Computed values

According to rev-vdW-DF2 on r2SCAN+rVV10 geometries, Sb adatom on freestanding h-BN monolayer with one B vacancy and 3 O substituents on its rim (remark: the same calculation in r2SCAN+rVV10 missed its lab check) has an E$_{sheet}$ + E$_{free}$ atom − E$_{sheet}$+atom at the most stable site of 0.19 eV, an E$_{TS}$ − E$_{free}$ atom for penetration through the sheet of 4.64 eV, a relative energy of the deepest site (zero: adatom on pristine sheet) of -0.02 eV and a ΔE$_{TS}$ for passing through the sheet (ref. adatom on pristine sheet) of 4.82 eV.
At the HSE06 hybrid DFT level, an O interstitial complexed with a P-for-Si substitution in low quartz (SiO$_{2}$) (most favourable atomic arrangement for each defect charge) (remark: not checked against measurements) shows a lowest principal value of the defect elastic dipole, q = -1, Fermi energy at the valence-band maximum (expansion positive) of -4.1 eV, an intermediate principal double-force moment of the defect (elastic dipole, positive = expansive), charge -1, Fermi level at the top of the valence band of 5.1 eV and a largest elastic dipole eigenvalue at charge -1, Fermi energy at the valence-band maximum (positive if the lattice expands) of 6.2 eV.
At the PBEsol (partly with r2SCAN force constants) + T-matrix and Boltzmann transport level, a Zr-for-Al substitution in cubic AlAs (1×10²⁰ cm⁻³ of defects in the +1 charge state, neglecting phonon-carrier scattering) (remark: the same calculation in r2SCAN missed its lab check on dopants that give free carriers; the defect's scattering is probably a little low) shows a k$_{L}$ (T = 300 K, boundary scattering length 20 nm) of 5.83 W/m-K, a k$_{L}$ (T = 300 K, boundary scattering length 100 nm) of 11.0 W/m-K and a k$_{L}$ (T = 300 K, boundary scattering length 1000 nm) of 17.8 W/m-K.
According to transition-state theory on r2SCAN+rVV10, the reaction butanal → C4H8O* (in which its C bonds to the surface's N) on clean TiN (100) facet (10 Pa gas pressure, 1.16 nm² cell) (remark: this method missed its lab check on sticking probabilities; the path was followed in a higher electronic state; with estimated vibrations) has a log10(ν / s⁻¹) of the reaction out of the adsorbed state at 250 °C of 13.5 and a log10 k$_{fwd}$ (k$_{fwd}$ in s⁻¹, adsorbed reactant) at 250 °C of 6.5.
At the r2SCAN+rVV10 level, one H2 molecule in porous organosilicate glass (SiCOH) with two methyl groups to three Si (modelled as Si27C18O45H54) (at one cell's bottleneck, centred 2.56 Å from the nearest atom of the undisturbed glass, closest contact H to H 2.64 Å) (remark: not checked against measurements; the glass is a bond-switching model) shows an overall permeation barrier along the optimal minimum-energy path (MEP) through the glass, referenced to the isolated gas species of -0.06 eV, a diffusion activation energy E$_{D}$ (maximum along the most favourable pathway through the glass, measured from the most stable site) of 0.03 eV and a ZPVE contribution to the permeation energy barrier of 0.04 eV.
According to harmonic transition-state theory on optB88-vdW//rev-vdW-DF2, BH$_{2}$* dissociation to BH* + H* at the (111) surface of molybdenum (remark: the same calculation in rev-vdW-DF2 missed its lab check on barriers) has a 200 °C forward rate constant, log10(k/s⁻¹) of 8.6, a 300 °C forward rate constant, log10(k/s⁻¹) of 9.4, a 400 °C forward rate constant, log10(k/s⁻¹) of 10.0 and a log10 of the reverse rate coefficient in s⁻¹ per surface site at 300 °C, for unit coverages of the reacting species of 8.6.
At the a collision-limit estimate on ωB97M-V//PBE0-D3(BJ) level, the gas-phase reaction Hf(CH2SiMe3)(NMe2)3 → Hf(NMe2)3 + CH2SiMe3 (remark: not checked against measurements) shows an upper bound on log10(k∞/s⁻¹) at 200 °C of -18.5, an upper bound on log10(k∞/s⁻¹) at 300 °C of -11.6 and an upper bound on log10(k∞/s⁻¹) at 400 °C of -6.8.
According to PBEsol on rescaled r2SCAN geometries, the bound vacancy–carbon pair in V (Im$\bar{3}$m, #229) (C coordinated by 6 V) (remark: not checked against measurements; run without spin, though r2SCAN would give the crystal moments) has an E$_{b}$ of interstitial C to the vacancy (no ZPE, E$_{b}$ > 0 for attraction) of 0.39 eV and a C–vacancy binding energy (relative to interstitial C, positive for attraction, with r2SCAN ZPE correction) of 0.39 eV.
According to rev-vdW-DF2, adsorbed SiH$_{2}$F on the Si termination of C49-TiSi$_{2}$(021) (indexed with a < c < b) (remark: this method missed its lab check) has an energy of formation from HF(g), SiH$_{4}$(g) and H$_{2}$(g) of -1.99 eV.
At the harmonic transition-state theory on RPBE//rev-vdW-DF2 level, the reaction Ru(hfac)* + H* → Ru* + Hhfac* on Ru(0001) (Hhfac: hexafluoroacetylacetone (enol), hfac: hexafluoroacetylacetonate) (remark: the saddle is only one stage's, and another may be higher; the barrier may be far too high, as the path may not begin at the reactant's lowest pose; DFT didn't follow the whole path) shows a 200 °C forward rate constant per site at unit coverages, log10(k/s⁻¹) of -5.0, a 300 °C forward rate constant per site at unit coverages, log10(k/s⁻¹) of -1.6, a 400 °C forward rate constant per site at unit coverages, log10(k/s⁻¹) of 0.7 and a log10 of the reverse rate coefficient in s⁻¹ per surface site at 300 °C, for unit coverages of the reacting species of 0.9.
At the rev-vdW-DF2 level, AlH(N(CH$_{3}$)$_{3}$) adsorption on Al-terminated Al$_{3}$Ti(110) shows a Bader charge on the adsorbate (net) of -0.23 e, a change in work function due to adsorption of one adsorbate per 1.4 nm² of -1.25 eV and a highest-frequency harmonic mode of the adsorbate of 3042 1/cm.
According to HSE06 on r2SCAN geometries, an In atom (neighbours O at 2.07, 2.10, 2.21, 2.21 and 2.21 Å; nearest metal Ga at 3.01 Å; 4.43 Å from the defect) at an O vacancy (charge +1; the missing O was bonded to 1 Ga and 3 Zn; nearest metals Zn at 1.7 Å, Zn at 1.7 Å, Zn at 2.5 Å, Ga at 2.8 Å and Zn at 3.1 Å) in amorphous In-Ga-Zn oxide (In:Ga:Zn = 1:3:6) (remark: not checked against measurements; a learned potential made the glass; this method's Ga and In couplings were 30 to 70% too small in two measured radicals; the isotropic part lacks core polarization; this form is never the stable one in HSE06) has a ¹¹⁵In isotropic hyperfine coupling constant of 27.7 MHz, a ¹¹⁵In hyperfine coupling tensor principal component (smallest in magnitude) of 27.1 MHz, a principal hyperfine parameter A$_{ii}$ of ¹¹⁵In (second largest in magnitude) of 27.5 MHz and an A$_{max}$(¹¹⁵In) (hyperfine principal value of largest magnitude) of 28.5 MHz.